When Hf4Co7Ge6 in Im-3m (+1.5% biaxial strain in the (110) plane, other dimensions held) is calculated with GGA-PBE, the mean nearest-neighbor separation is 2.520 Å, the min. Ge–1NN distance is 2.423 Å and the longest Ge bond length in the first coordination shell is 2.539 Å.
We ran GGA-PBE on GaAl4Sb5 in Cm (+2.4% biaxial strain in the (100) plane, other dimensions held) and found that its mean nearest-neighbor separation is 2.722 Å, its min. Sb–1NN distance is 2.720 Å and its longest Sb bond length in the first coordination shell is 2.753 Å.
We ran GGA-PBEsol on PtPd2NiSi4 in Pm (+3.38% shear strain between [001] and [010]) and found that its mean nearest-neighbor separation is 2.370 Å, its min. Si–1NN distance is 2.342 Å and its longest Si bond length in the first coordination shell is 2.847 Å.
When ScB3P4 in No. 38 (in the AlB3P4 lattice) is calculated with rVV10, the mean nearest-neighbor separation is 1.935 Å and the average distance from the Sc site to its 3 nearest neighbors is 2.206 Å.
When an atomically thin sheet of GeIn2Te4 is calculated with GGA-PBE, the mean nearest-neighbor separation is 2.923 Å, the thickness d from the bottommost to the topmost atom is 10.42 Å, the a is 4.272 Å and the average distance from the In site to its 6 nearest neighbors is 3.045 Å.
We ran GGA-PBEsol on CuNi2Co in No. 10 ((010) in-plane biaxial strain of -3.6%, no out-of-plane cell relaxation) and found that its mean nearest-neighbor separation is 2.364 Å, its min. Ni–1NN distance is 2.364 Å and its longest Ni bond length in the first coordination shell is 2.442 Å.
When SnGe2O6 in No. 21 (in the SnSi2O6 lattice) is calculated with LDA, the mean nearest-neighbor separation is 1.718 Å and the average distance from the Ge site to its 4 nearest neighbors is 1.696 Å.
When ordered Sn0.1Ge0.9 in No. 44 ([100] axis strained by +2.25%, remaining dimensions unchanged) is calculated with GGA-PBEsol, the mean nearest-neighbor separation is 2.489 Å, the min. Ge–1NN distance is 2.472 Å and the longest Ge bond length in the first coordination shell is 2.641 Å.
When NbC in No. 187 (in the NbN lattice) is calculated with GGA-PBEsol, the mean nearest-neighbor separation is 2.216 Å and the average distance from the C site to its 6 nearest neighbors is 2.216 Å.
We ran GGA-PBEsol on cubic Laves phase Al2Y (in the CaAl2 lattice) and found that its mean nearest-neighbor separation is 2.972 Å and its average distance from the Y site to its 16 nearest neighbors is 3.332 Å.
When Zn3SnSe4 in No. 123 (in the SnZn3S4 lattice) is calculated with GGA-PBE, the mean nearest-neighbor separation is 2.552 Å and the average distance from the Se site to its 6 nearest neighbors is 2.658 Å.
When RuPtMn2 in F-43m (on the lattice of FePtMn2) is calculated with GGA-PBEsol (remark: doubtful), the mean nearest-neighbor separation is 2.540 Å and the average distance from the Ru site to its 8 nearest neighbors is 2.540 Å.
When ordered GaP0.5Sb0.5 in No. 156 (in the In2PSb lattice) is calculated with GGA-PBEsol, the mean nearest-neighbor separation is 2.596 Å and the average distance from the Ga site to its 4 nearest neighbors is 2.688 Å.
We ran GGA-PBEsol on YIn2AlO6 in R3 (on the lattice of ScIn2AlO6) and found that its mean nearest-neighbor separation is 1.971 Å and its average distance from the Y site to its 6 nearest neighbors is 2.248 Å.
When CrMoB4 in No. 191 ([1-100] axis strained by +2.25%, remaining dimensions unchanged) is calculated with GGA-PBE, the mean nearest-neighbor separation is 1.957 Å, the min. Cr–1NN distance is 2.302 Å and the longest Cr bond length in the first coordination shell is 2.327 Å.
When Ca2SrP2O8 in R-3m (+3.6% uniaxial strain along [0001], other dimensions held) is calculated with r²SCAN, the mean nearest-neighbor separation is 1.757 Å, the min. O–1NN distance is 1.540 Å and the longest O bond length in the first coordination shell is 1.545 Å.
When BiSbS3 in No. 160 (in the BiSbSe3 lattice) is calculated with PBE+D3(BJ), the mean nearest-neighbor separation is 2.775 Å and the mean radius of the first coordination shell around the sulfur site is 2.850 Å.
We ran GGA-PBE on a sheet of HfSTe (+1% biaxial strain in its plane) and found that its mean nearest-neighbor separation is 2.673 Å, its thickness d from the bottommost to the topmost atom is 3.159 Å, its min. Hf–1NN distance is 2.554 Å and its longest Hf bond length in the first coordination shell is 2.554 Å.
We ran GGA-PBE on Ba2CsAsCl2 in No. 187 ([11-20] axis strained by +2.25%, remaining dimensions unchanged) and found that its mean nearest-neighbor separation is 3.393 Å, its min. Cs–1NN distance is 3.528 Å and its longest Cs bond length in the first coordination shell is 3.529 Å.
When ordered Si0.5Ge0.25Sn0.25 in No. 156 ((11-20) in-plane biaxial strain of +2.4%, no out-of-plane cell relaxation) is calculated with r²SCAN, the mean nearest-neighbor separation is 2.508 Å, the min. Sn–1NN distance is 2.627 Å and the longest Sn bond length in the first coordination shell is 2.739 Å.
When Ta3HfO8 in No. 12 (in the HfTi3O8 lattice) is calculated with r²SCAN, the mean nearest-neighbor separation is 1.970 Å and the average distance from the Ta site to its 6 nearest neighbors is 2.000 Å.
When VTi3O8 in No. 12 (shear strain of +3.6% between the [010] and [100] directions) is calculated with GGA-PBE, the mean nearest-neighbor separation is 1.936 Å, the min. V–1NN distance is 1.905 Å and the longest V bond length in the first coordination shell is 1.964 Å.
When an atomically thin sheet of SnTiHf2S8 (+0.8% equibiaxial in-plane strain) is calculated with GGA-PBEsol, the mean nearest-neighbor separation is 2.478 Å, the thickness d from the bottommost to the topmost atom is 3.222 Å, the min. Ti–1NN distance is 2.411 Å and the longest Ti bond length in the first coordination shell is 2.454 Å.
When ordered In0.25Al0.75P0.5As0.5 in No. 160 ((0001) in-plane biaxial strain of -2.25%, no out-of-plane cell relaxation) is calculated with GGA-PBEsol, the mean nearest-neighbor separation is 2.386 Å, the min. As–1NN distance is 2.415 Å and the longest As bond length in the first coordination shell is 2.594 Å.
We ran GGA-PBE on PbCu6Sb in No. 123 (in the Ni6PbSb lattice) and found that its mean nearest-neighbor separation is 2.644 Å and its average distance from the Cu site to its 12 nearest neighbors is 2.667 Å.
We ran GGA-PBEsol on rutile HfO2 in No. 136 (remark: doubtful) and found that its mean nearest-neighbor separation is 2.087 Å, its a is 4.839 Å and its average distance from the Hf site to its 6 nearest neighbors is 2.089 Å.
When a sheet of BiVBr6 (+3% uniaxial strain along a shortest lattice vector, other dimensions held) is calculated with GGA-PBE, the mean nearest-neighbor separation is 2.606 Å, the thickness d from the bottommost to the topmost atom is 3.025 Å, the min. Bi–1NN distance is 2.884 Å and the longest Bi bond length in the first coordination shell is 2.907 Å.
When zincblende ZnS (shear strain of +4.5% between the [110] and [001] directions) is calculated with GGA-PBEsol, the mean nearest-neighbor separation is 2.309 Å, the min. Zn–1NN distance is 2.309 Å and the longest Zn bond length in the first coordination shell is 2.334 Å.
We ran GGA-PBE on ordered InP0.25As0.25Sb0.5 in No. 160 ((0001) in-plane biaxial strain of -1.5%, no out-of-plane cell relaxation) and found that its mean nearest-neighbor separation is 2.672 Å, its min. P–1NN distance is 2.569 Å and its longest P bond length in the first coordination shell is 2.662 Å.
We ran r²SCAN on YAlO3 in R32 (+2% biaxial strain in the (0001) plane, other dimensions held) and found that its mean nearest-neighbor separation is 2.034 Å, its min. Y–1NN distance is 2.173 Å and its longest Y bond length in the first coordination shell is 2.427 Å.
When AlRu in No. 221 (in the NiAl lattice) is calculated with LDA, the mean nearest-neighbor separation is 2.456 Å and the average distance from the Ru site to its 8 nearest neighbors is 2.456 Å.
We ran GGA-PBEsol on a sheet of Hf2ZrSnSe8 (-0.5% biaxial strain in its plane) and found that its mean nearest-neighbor separation is 2.664 Å, its thickness d from the bottommost to the topmost atom is 3.194 Å, its min. Zr–1NN distance is 2.678 Å and its longest Zr bond length in the first coordination shell is 2.680 Å.